AcPtBi (space group F-43m) by r²SCAN → average volume per atom 30.1 Å3/atom